Within HSE06 hybrid DFT, SCGO (SrGa3Cr9O19) is found to have a calculated energy band gap of 3.73 eV. RbTl2Zn2F7 (space group I4/mmm, no. 139) was studied in r2SCAN meta-GGA, where its splitting of the top two valence bands equals 0.00 eV. La3Y2 (space group R-3m, no. 166) was studied in r2SCAN meta-GGA, where its first-neighbor distance r(La–Y) equals 3.68 Å. Within r2SCAN meta-GGA, Ca2Al5 (space group C2/m) is found to have a volume-normalized absorption cross section of a small nanosphere in water (400–700 nm) of 10 μm²/μm³ and a volume-normalized absorption cross section of a small nanosphere in water (700–1350 nm) of 4.1 μm²/μm³.